Calculated properties

Calculations on oxygen interstitial defect in amorphous In-Ga-Zn oxide of metal composition In:Ga:Zn = 3:1:2 (peroxo site, q = 0 geometry: d(O–Ga) = 1.86 Å, d(O–In) = 2.27 Å, d(O′–Zn) = 2.02 Å, d(O′–In) = 2.32 Å) with r2SCAN meta-GGA (remark: a learned potential made the glass; not checked against measurements, and a related check on crystals missed; one site in one model) yield a transition level ε(0/2-) measured from the VBM of 0.82 eV. In experiments on Si (Fd-3m), the defect level above the valence band is 1.07 eV (for Sb, donor) and the defect level below the conduction band is 39 meV (for Sb, donor, Si site). Calculations on Sb_{Si} in diamond cubic silicon with DD-RSH-CAM + a hydrogenic model with r2SCAN's band mass (remark: this method missed its lab check) yield a transition level ε(+/0) measured from the VBM of 1.06 eV and a transition level ε(+/0) measured down from the CBM of 0.03 eV.